According to GGA-PBEsol, LaMg$_2$As$_2$ (No. 164) has a ΔH$_f$ of -0.94 eV/atom.
At the SOGGA level, Ba2SrIn2As3P (Cm) shows a ΔH$_f$ of -0.81 eV/atom.
According to GGA-PBEsol, Ga$_2$AlPdSr$_2$ (No. 187) has a ΔH$_f$ of -0.50 eV/atom.
At the optB86b-vdW level, Al$_2$NiPt (No. 225) shows a ΔH$_f$ of -0.82 eV/atom.